Calculated properties

HSE06 gives a Si dangling bond (backed by three N) with added S near the interface of SiO2 on Si3N4 (6.8 Å into the amorphous Si3N4 from interface 1) (remark: one site in one model; the site was built around H, so may be tight; a lower structure may be missing; the passivant doesn't stay bonded at the defect; the defect moves or rebonds away from this site; its rebonding leaves an atom further out short of a bond; not checked against measurements) a binding energy (positive if bound) relative to a free S atom (Fermi level at the VBM of amorphous Si3N4) of 2.79 eV.